CuAgC4N6 (C2/m), 1 + 1 superlattice | HSE06+D3 | mean separation ⟨d⟩ between copper and its 2 closest neighbors: 1.809 Å | mean separation ⟨d⟩ between silver and its 2 closest neighbors: 2.036 Å